Calculated properties

| Compound | Space group | Case | Method | Remark | Result |
|---|---|---|---|---|---|
| hydrogen interstitial near the heterointerface of an amorphous Al2O3 film on amorphous In3GaZn2O8 | - | depth of 2.3 Å in amorphous Al2O3 from interface 1, 1 O neighbor(s) in charge state +1, 1 Ga and 1 In neighbor(s) in charge state -1 | HSE06 hybrid DFT | one site in one model; shallow levels aren't counted | stable charge state q for any E_F in the a-In3GaZn2O8 gap 1 e |
| (2×1)-reconstructed Si(100) surface with each dimer atom capped by a single F | - | etch step (*Si)2(*SiF)SiF + H2O(g) → (*Si)2(*SiF)Si(OH) + HF(g) (H2O replacing F), 1.18 nm² surface cell | r2SCAN+rVV10 | - | change in surface-normal dipole per cell at the TS vs. the pre-reaction surface (outward positive) 0.50 e Å; Hirshfeld charge at the saddle point on the Si atom taking part in the reaction 0.17 e; Hirshfeld charge at the saddle point on the F atom taking part in the reaction -0.23 e; Hirshfeld charge at the saddle point on the O atom taking part in the reaction -0.15 e; Hirshfeld charge at the saddle point on the H atom taking part in the reaction 0.14 e; dipole moment change Δμ_z per cell (z pointing out of the surface, after minus before the step, any volatile product removed) 0.24 e Å |
| gas-phase reaction Mo((CH3)3CN)2(N(CH3)2)2 → MoH((CH3)3CN)2(N(CH3)2) + CH3NCH2 | - | - | optB88-vdW//PBE0-D3(BJ) | the same calculation in ωB97M-V missed its lab check on main-group barriers | ΔH‡(298 K), single step 178.4 kJ/mol |
| a free-standing (101) film of 8 cation layers cut from polar orthorhombic (Pca21) HfO2 | - | polar axis c, at -1.5% biaxial strain, with 1 × (OH⁻ added on the positive face and H⁺ added on the negative face) per 35 Å² cell | HSE06 on r2SCAN+rVV10 geometries | not checked against measurements | E_surf (mean of both faces, relative to the equally strained crystal and free H2O at 0 K) 1.2 J m-2; energy relative to the bulk monoclinic (P21/c) phase without strain and free H2O at 0 K 424.4 meV per cation; ΔE_bulk of the parent crystal at the same strain vs. the strain-free m-phase (P21/c) 95.0 meV per cation |
| wurtzite GaN doped with Zr (6.25% of cation sites), charge-compensated by cation vacancies (2.08% of cation sites) | - | cell and ions relaxed to zero stress, one Ga44Zr3N48 SQS cell, single ferroelectric domain | r2SCAN+rVV10 | this method missed its lab check | piezo coefficient d33 3.7 pm/V; piezo coefficient d31 -1.7 pm/V; piezo coefficient d15 -3.7 pm/V; clamped-film piezoelectric coefficient d33,f along c 2.70 pm/V |
| Si2N2O | Cmc21 | Sn incorporated on the Si sublattice (Sn_Si), charge -1, spin 1/2, about C1 symmetry, nucleus: N with 2 Si at 1.68 to 1.69 Å and 1 Sn at 2.11 Å, 2.11 Å from the atom with the most spin | HSE06 hybrid DFT | this charge is never the stable one | isotropic ¹⁴N hfcc 7.03 MHz; b(¹⁴N) in A∥ = a + 2b 0.67 MHz; e²Qq/h (¹⁴N) -2.20 MHz; EFG asymmetry parameter η 0.14; net spin within the atom's Voronoi cell 0.013 electrons; s contribution to the site's PAW-sphere spin magnetisation 0.002 electrons |
| amorphous indium gallium zinc oxide with an atomic ratio of In:Ga:Zn = 10:1:1 | - | In atom (bonded to 4 O at 2.01 to 2.06 Å), defect-free quenched configuration #4 | r2SCAN meta-GGA | such values missed their lab check, which had only other elements; a learned potential made the glass; the sign means little, as η is near 1 | ¹¹⁵In C_Q 88 MHz; EFG asymmetry parameter η 0.91 |
| 3C-SiC | F-43m | B on C's site, charge -1, no free-carrier scattering, 1e20 defects/cm³ | HSE06 (partly with r2SCAN force constants) + T-matrix and Boltzmann transport | the same calculation in r2SCAN missed its lab check on dopants that give free carriers; the defect's scattering is probably a little low; the change in the bonds probably reaches beyond the atoms calculated | relative decrease in lattice thermal conductivity κ_L at 300 K 11 %; excess thermal resistivity at 300 K 0.23 m K/kW |
| formation of cyclo[C(CHCH2)CHCHCHCHCH]* and H* from cyclo[C(CHCH3)CHCHCHCHCH]* on the Mo(110) facet | - | - | r2SCAN+rVV10//rev-vdW-DF2 | the same calculation in rev-vdW-DF2 missed its lab check | forward barrier E_a,fwd, referenced to the adsorbed reactant 0.36 eV |
| germanium (100) surface, initially bare with p(2×2) buckled dimers, with 18.8 × 10¹⁴ O atoms/cm² adsorbed | - | 1.28 nm² surface cell | HSE06//r2SCAN+rVV10 | a rebuilt layer, which a real surface needn't reach; r2SCAN+rVV10 missed its lab check on level shifts | highest occupied state of the slab relative to the vacuum level -6.36 eV; LUMO level of the slab relative to vacuum -4.47 eV |
| a-GaZnO (Ga:Zn = 1:2) | - | O atom (bonded to 1 Ga and 3 Zn at 1.84 to 2.45 Å), defect-free quenched configuration #2 | r2SCAN meta-GGA | such values missed their lab check; a learned potential made the glass | electric quadrupole coupling constant C_Q of the O-17 nucleus -3.93 MHz; EFG asymmetry parameter η 0.09 |
| gaseous Mo(iPrCp)2H2 | - | name: dihydridobis(isopropylcyclopentadienyl)molybdenum | r2SCAN-D4//ωB97X-D3(BJ) | not checked against measurements | vertical IP 6.03 eV; IP_ad 5.86 eV |
| MoI4 + N2O → MoOI4 + N2 (O transfer, gas phase) | - | - | ωB97X-D3(BJ) | spin-contaminated | entropy of activation at 298 K and 1 bar (singlet pathway, from separated reactants) -136.3 J/(mol K); ZPE correction to the singlet barrier height measured from the isolated reactants -7.0 kJ/mol |
| bare, unpassivated (110) RuAl | - | Cl atom (in AlCl2; bonded to Al, and to Ru of the surface) of reacted AlCl3 (split into AlCl2 (on Ru) and Cl (on Al and Ru)), surface concentration Γ = 1.00 nm⁻² | r2SCAN+rVV10 | other products may be lower | interatomic distance between bonded Cl and Al atoms 2.23 Å; adsorbate–surface Cl–Ru bond length 2.51 Å; z coordinate relative to the highest non-hydrogen atom of the slab without adsorbate 2.6 Å |
| CHCHC* dissociation to C2H2* + C* on β-Mo2N(001) (Mo/N termination) | - | - | r2SCAN+rVV10//rev-vdW-DF2 | not checked against measurements | reaction energy with each species adsorbed separately -1.07 eV |
| the aqueous cleavage of the Si-O bond of Si(CH3)3-OSi(CH3)2(OSi(CH3)3) by acid hydrolysis with H3O⁺ | - | 3 further explicit waters, etchant at 1 mol/L, direct path with no adduct | ωB97M-V/SMD//B3LYP-D4 | this method missed its lab check; probably too high, as the hydronium must stay beside the bond | ΔE_elec of the reactant complex vs. separated reactants -48.4 kJ/mol; electronic energy of the transition state relative to the separated reactants (Si-O forms and Si-O breaks) 27.8 kJ/mol; electronic energy of the product complex relative to the isolated reactants -30.1 kJ/mol |
| acetic acid adsorbed on bare α-quartz SiO2(0001), closed by siloxane bridges | - | undissociated, 0.70 molecules/nm² | r2SCAN+rVV10 | not checked against measurements | E_ads (negative for stable adsorption) -0.37 eV |
| a-InZnO (In:Zn = 1:3) | - | O vacancy (charge +1; the missing O was bonded to 2 In and 2 Zn; nearest metals In at 1.8 Å, Zn at 2.3 Å, In at 2.6 Å, Zn at 3.2 Å and Zn at 3.3 Å) | HSE06 on r2SCAN geometries | not checked against measurements; a learned potential made the glass; it may ionize in a larger cell; this form is never the stable one in HSE06 | In, Ga and H hyperfine-induced ESR width (SD of the full spectrum about its centre) 450.7 mT; RMS field spread σ_B of the whole In, Ga and H EPR hyperfine pattern about its center of gravity (largest single-nucleus contribution excluded) 16.2 mT; unpaired-spin participation ratio relative to the cell size (about 150 atoms) 0.038 |
| InGaZnO4 with an amorphous structure | - | O atom (bonded to 1 In, 2 Ga and 1 Zn; 3.37 Å from the defect) at interstitial H (charge -1; as a hydroxyl; nearest metals Zn at 2.4 Å, In at 2.6 Å, In at 2.6 Å, Zn at 2.8 Å and In at 3.2 Å) | HSE06 on r2SCAN geometries | such values missed their lab check; a learned potential made the glass; it may ionize in a larger cell; metals trap two of the electrons, and in HSE06 such forms are almost never as stable as charge +1; includes a lasting rearrangement of the glass | electric quadrupole coupling constant C_Q of the O-17 nucleus 3.87 MHz |
| rearranged model of NH2- and NH-bearing amorphous Si3N4 with Cl replacing NH2 at an areal density of 1.7 nm⁻² | - | reaction NH2(surface) + HCl(g) → Cl(surface) + NH3(g), 1.16 nm² surface cell | rev-vdW-DF2//r2SCAN+rVV10 | not checked against measurements; its edge-sharing tetrahedra may be unusually reactive; one patch of a glass that a learned potential made | mean reaction energy between zero coverage and this coverage -0.49 eV; average ΔE of reaction over the coverage range from 0.9 per nm² to the present coverage -0.41 eV |
| second transition state in the aqueous cleavage of the Si-Si bond of SiH(OH)-SiH2 in the ring SiH(OH)(SiH2)3 (a cluster model of amorphous silicon) by OH⁻ | - | 3 further explicit waters, etchant at 1 mol/L, associative path; at this point: Si-Si breaks | B3LYP-D4/C-PCM | - | silicon–silicon separation along the bond to the leaving group 2.748 Å; imaginary frequency (absolute value) 126 cm^-1 |
| wurtzite Al0.75Sc0.25N doped with Hf (6.25% of cation sites), charge-compensated by cation vacancies (2.08% of cation sites) | - | film orientation (0001), -2% biaxial strain, Al32Sc12Hf3N48 simulation cell, one quasi-random structure | DFT (PBEsol) | not checked against measurements | static dielectric constant perpendicular to c at fixed strain 9.86; ε_33^S (static) 14.61 |
| rutile TiO2 with 2 Al for Ti and 1 O vacancy in 16 formula units | - | lowest arrangement found, (110) film at -2% biaxial strain, space group Fmm2 | r2SCAN+rVV10 | not checked against measurements; the rutile cell can't hold a distortion that may lower it; for one orientation of the dopants | energy of the strained cell relative to the stress-free cell 42.5 meV per formula unit; avg. in-plane stress (tensile +, compressive −) -11.2 GPa |
| substitutional defect Zn_W in an unsupported 2H-WSe2 sheet one monolayer thick | - | - | r2SCAN+rVV10 | such values missed their lab check | (2−/1−) level relative to the valence band maximum 1.94 eV; (2−/1−) level's depth below the conduction band minimum -0.24 eV; defect level ε(-1/-2) with respect to the vacuum level -3.41 eV |